Computed values

Q: What does DFT (r2SCAN) give for sulfohalite (Na6(SO4)2ClF)?
A: The effective mass of electrons is 0.56 m₀.